Simulation summary

1. YAuOTe (space group Cmme): r²SCAN electron DOS mass m_de 1.2 mₑ, effective density of states in the conduction band at 300 K 3.2e+19 cm⁻³, energy separation between the two lowest conduction bands 0.50 eV, m_h* 0.39 mₑ, valence band DOS mass 0.49 mₑ, N_v at 300 K 8.7e+18 cm⁻³